Simulation summary

Task: estimate the DFT (r2SCAN) result for Au4AlSn5 (C2/m).
Answer: NN Au–Al separation 2.61 angstrom and NN Au–Sn separation 2.76 angstrom